DFT results

Task: estimate the GGA-PBEsol result for a single Cu adatom on Si(100)-(2×1):H (1 H per Si dimer atom) (without surface reaction) (remark: the same calculation in r2SCAN+rVV10 missed its lab check; an atom lies within the surface).
Answer: adatom binding energy E<sub>b</sub>, free-atom reference (positive = bound) 2.53 eV

Task: estimate the HSE result for a near-interface Si dangling bond (three Si–C back bonds) in polar-face 4H-SiC/SiO<sub>2</sub> after H addition (0.8 Å inside 4H-SiC from interface 1, SiO<sub>2</sub>/4H-SiC on the (0001) Si face) (remark: one site in one model; a lower structure may be missing; this method missed its lab check).
Answer: binding energy with respect to atomic H (positive = exothermic binding), q = 0 → 0 3.61 eV, E<sub>bind</sub> relative to an isolated H atom (Fermi energy at the 4H-SiC VBM, positive for exothermic binding) 1.89 eV, E<sub>b</sub> vs. free H atom (E<sub>F</sub> = E<sub>v</sub> + E<sub>g</sub>/2 in 4H-SiC, > 0 if bound) 3.46 eV and energy gain on capture of a neutral H atom from vacuum (Fermi level at the 4H-SiC conduction-band minimum, positive if exothermic) 3.53 eV

Q: What does HSE give for zinc incorporated on the silicon sublattice in sinoite (disilicon dinitride oxide) (charge +1, spin 3/2, about C1 symmetry, nucleus: Si with 1 O at 1.61 Å and 3 N at 1.70 to 1.74 Å, 1.74 Å from the atom with the most spin, mean of 3 alike) (remark: not fully relaxed)?
A: The net unpaired spin inside the atomic Voronoi polyhedron is -0.001 electrons, the s-orbital spin population in the atom's PAW sphere is -0.004 electrons, the net p-electron spin within the atom's projector augmented-wave sphere is -0.009 electrons and the d-orbital spin population in the atom's PAW sphere is 0.004 electrons.

Task: estimate the r2SCAN-D4/SMD//B3LYP-D4 result for SiF<sub>3</sub>-OSi(OH)<sub>3</sub> + NH<sub>2</sub>OH(aq) (Si–O cleavage, attack via the etchant's O, SiO<sub>2</sub> cluster model) (explicit solvation by 3 further H2O, 1 mol dm⁻³ etchant, by an associative mechanism) (remark: this method missed its lab check).
Answer: G(reactant complex) − G(separated reactants) at 25 °C 1.8 kJ mol⁻¹, free energy of TS1 (Si–O formation with H transfer) relative to the isolated reactants at 25 °C 10.1 kJ mol⁻¹, relative Gibbs energy of intermediate 1 (adduct, 25 °C, separated reactants = 0) -29.6 kJ mol⁻¹, ΔG<sub>TS2</sub> relative to the free reactants (Si-O bond forming, T = 25 °C) -3.1 kJ mol⁻¹, Gibbs energy ΔG of the 2nd intermediate (addition complex) relative to the infinitely separated reactants at 25 °C -19.3 kJ mol⁻¹ and free energy of TS3 with respect to the isolated reactants at 25 °C for Si–O bond cleavage with 2 hydrogen transfers 10.7 kJ mol⁻¹

Task: estimate the rev-vdW-DF2//r2SCAN+rVV10 result for the reaction O-Si(SiCl3)Cl2* + H2O → O-Si(SiCl3)Cl(OH)* + HCl (co-reactant's ligand exchange; following O-H* + Si2Cl6 → O-Si(SiCl3)Cl2* + HCl; the grafted Si is bonded to one O of the surface; SiCl3 = trichlorosilyl) on a-InGaZnO<sub>4</sub> with 6.9 OH/nm² (1.16 nm² surface cell) (remark: not checked against measurements; one patch of a glass that a learned potential made).
Answer: E<sub>ads</sub> before reaction (negative = bound) -0.63 eV, ΔE<sub>rxn</sub> from the separated reactants to the separated products -0.10 eV, reaction energy from separated reactants to separated products, best site found -0.32 eV, energy of the adsorbed products relative to the separated reactants, before desorption -0.44 eV and desorption energy of the volatile product 0.34 eV

Q: What does transition-state theory on optB88-vdW//r2SCAN+rVV10 give for the reaction Hf(NMe2)4 → Hf(NMe2)3* + NMe2* (Hf(NMe2)4 = tetrakis(dimethylamido)hafnium) at a full inhibitor layer of pivalic acid (bound by tBuCOOH → C5H9O2* + ½ H2; 3.8 per nm²), less one molecule per cell, on pristine Ru(0001) (in-plane cell area 1.57 nm², pressure of the gas 10 Pa) (remark: not checked against measurements; from a constrained structure, not a true saddle; the final products' energy is unknown; the inhibitors move aside, over an unknown barrier; with estimated vibrations)?
A: The log10 of the site-normalized net reaction rate in s⁻¹ at 150 °C, with competing channels neglected is -39.2, the log10 of the site-normalized net reaction rate in s⁻¹ at 250 °C, with competing channels neglected is -33.0 and the log10 of the site-normalized net reaction rate in s⁻¹ at 350 °C, with competing channels neglected is -28.7.

Q: What does a collision-limit estimate on ωB97M(2)//PBE0-D3(BJ) give for the gas-phase reaction FeCp(SiH3)(CO)2 → FeCp(SiH3)(CO) + CO (remark: not checked against measurements; far from the other functionals; a ground state's spin is unsure)?
A: The upper-bound log10 k(p→∞) at 200 °C, with k in s⁻¹ is -19.2, the upper-bound log10 k(p→∞) at 300 °C, with k in s⁻¹ is -12.4 and the upper-bound log10 k(p→∞) at 400 °C, with k in s⁻¹ is -7.7.

Task: estimate the PBEsol at r2SCAN's lattice result for zirconium incorporated on the hafnium sublattice next to silicon incorporated on the hafnium sublattice in m-hafnium dioxide (charge 0, C1 symmetry, local vibrational mode: the 2nd highest of 2, mainly a stretch of O-Si) (remark: its lab check passed, but had no case like this; the structure may be metastable in r2SCAN; may lie within the host's longitudinal optical band).
Answer: harm. freq. 824 cm-1

Task: estimate the PBE0-D3(BJ)//ωB97X-D3(BJ) result for the gas-phase dissociative ionization e⁻ + IrCp(C2Me2)(CO) → Ir(C2Me2)(CO)⁺ + Cp + 2 e⁻ (C2Me2: 2-butyne) (remark: not checked against measurements).
Answer: thermochemical threshold at 0 K 10.73 eV

Task: estimate the rev-vdW-DF2 on r2SCAN+rVV10 geometries result for the reaction Si-O + HF → Si-F + H-O of one molecule with one Si-O bond in amorphous carbon-doped silicon oxide (SiCOH) with a methyl/Si molar ratio of unity (represented by Si<sub>22</sub>C<sub>22</sub>O<sub>33</sub>H<sub>66</sub>) (attack on Si bonded to 2 O and 2 C, cleaving one 1.64 Å bond to O that bridges 2 Si at 137°, site chosen for low TS energy) (remark: not checked against measurements; the glass is a bond-switching model).
Answer: encounter complex energy relative to the infinitely separated molecule and glass -0.46 eV

Task: estimate the rev-vdW-DF2 result for the reaction SiCl2OC(CH3)(CHC(CH3)(O))* → acac* + SiCl2* on Co/Si-terminated CoSi(100) (acac: acetylacetonate).
Answer: O-Si bond length in the transition state (breaking bond) 2.38 Å, ν‡ (magnitude of the imaginary frequency, fixed slab) 17 cm-1, q<sub>Bader</sub>(ads) at the TS -1.32 e and E<sub>ZPE</sub>(TS) − E<sub>ZPE</sub>(IS) -0.06 eV

Q: What does ωB97M-V//r2SCAN+rVV10 give for an inhibitor layer of hexafluoroacetylacetone (enol) (bound by Hhfac + NH2* → C5HO2F6* + NH3) on amorphous Si3N4 with 4.3 NH2 and 4.3 NH per nm² (1.16 nm² cell) (remark: r2SCAN+rVV10 missed its lab check on layers' densities and losses; one patch of a glass that a learned potential made; the slab has a lower form)?
A: The saturation density of molecules, until sites are exhausted or further molecules bind over 0.5 eV more weakly than the first is 1.7 molecules per nm².

Task: estimate the LDA + Landauer transport result for Mn at the [1-10]-tilt Σ3 (111) symmetric grain boundary in bcc Mo (substitutional solute on the Mo site, 5.82 atoms nm⁻²) (remark: the same calculation in r2SCAN missed its lab check on pure metals' clean boundaries; the functionals differ widely on the added resistance; what a magnetic solute adds depends strongly on the functional; the functionals differ on the solute's moment; may not be converged; its magnetic state is unsure).
Answer: RA of the spin-up channel alone 2.18 fΩ m² and spin-down channel area-specific resistance 2.18 fΩ m²

Task: estimate the rev-vdW-DF2 result for a parallel bilayer of PtS2 on HfS2 in AbC CaB stacking (anion positions in capital letters, lowest plane first, strained to remove the lattice mismatch) (remark: not checked against measurements).
Answer: electrostatic potential offset between vacuum plateaus (top minus bottom) 78.1 mV

Q: What does r2SCAN+rVV10//rev-vdW-DF2 give for the reaction 82/3 CuAl2(s) + [Cu(iPr-amd)]2(g) → 16/3 Al4C3(s) + 88/3 CuAl(s) + 4 AlN(s) + 17 H2(g) (iPr-amd: N,N'-diisopropylacetamidinate) (remark: this method missed its lab check, putting depositions too far uphill)?
A: The reaction energy from total electronic energies is -17.19 eV, the reaction free energy at 200 °C with each gas at 1 bar is -28.29 eV, the reaction free energy at 300 °C with each gas at 1 bar is -29.75 eV and the reaction free energy at 400 °C with each gas at 1 bar is -31.24 eV.

Task: estimate the r2SCAN+rVV10//rev-vdW-DF2 result for the reaction SiCl<sub>3</sub>F(a) → SiCl<sub>3</sub>(a) + F(a) on IrSi(011), Si termination, b < a < c axis convention (remark: the same calculation in rev-vdW-DF2 missed its lab check; the path may rise further; only an estimate, as no saddle converged; further bonds break past the saddle).
Answer: E<sub>a</sub> from the adsorbed reactant 0.84 eV and apparent activation barrier, referenced to the gas-phase reactant 0.33 eV